Q: What does r2SCAN give for Ba2F5O2V (P-1, No. 2)?
A: The compression modulus is 48 GPa.

Task: estimate the r2SCAN result for LaNa5O16W4 (I4_1/a, No. 88).
Answer: electron effective mass m_n* (density of states) 5.3 m_0, CB effective density of states at 300 K 3e+20 cm^-3, energy separation to the next conduction band 0.01 eV, hole effective mass 13 m_0, valence band DOS mass 15 m_0 and VB effective density of states at 300 K 1.4e+21 cm^-3

Q: What does r²SCAN+U shifted to the HSE06 gap give for AcCoPaO5 (C2/c)?
A: The energy at which direct absorption first reaches 1 per micrometre is 4.30 eV, the calculated absorption edge offset above E_g is 0.19 eV, the energy at which direct absorption first reaches 10 per micrometre is 5.23 eV, the direct absorption coefficient at 589 nm is 0.00 per μm and the ideal PCE at 0.5 μm absorber thickness (direct transitions only) is 0.0 %.

Q: What does r2SCAN give for Ta2GeB (P63/mmc)?
A: The B 2p electron count per atom (filled states) is 2.6 and the boron 2p band centre (filled states only, Fermi level at zero) is -3.42 eV.

Q: What does r²SCAN+rVV10 give for AgBiRb2 (Cmcm, No. 63)?
A: The V_zz(Rb) is -2.08 ×10²¹ V/m², the asymmetry parameter of the electric field gradient at Rb is 0.45, the absolute value of eQV_zz/h at the rubidium nucleus is 6.73 MHz, the frequency of the uppermost Rb NQR line is 3.47 MHz, the V_zz(Ag) is -18.1 ×10²¹ V/m² and the asymmetry parameter of the electric field gradient at Ag is 0.07.

Q: What does HSE06 give for Cl10Cu4K4O (C2/c, No. 15)?
A: The magnitude of the largest Cu magnetic moment within atomic spheres is 0.69 Bohr magnetons.

Q: What does r2SCAN give for Au2FePt (P4mm, No. 99)?
A: The V_zz(Fe) is 4.63 ×10²¹ V/m² and the asymmetry parameter of the electric field gradient at Fe is 0.00.

Task: estimate the r2SCAN result for Ag3Sc3Zr2 (Immm, No. 71).
Answer: compression modulus 86 GPa